We ran SOGGA11 on Cu<sub>2</sub>Al in I4/mmm and found that its C13 is 108.2 GPa, its C33 is 176.0 GPa, its C44 is 86.82 GPa and its Poisson's ratio from the Hill-averaged bulk and shear moduli is 0.388.
When Sc<sub>4</sub>SbTe<sub>3</sub> in P2/c is calculated with hybrid DFT (HSE06), the computed band-gap energy is 0.00 eV.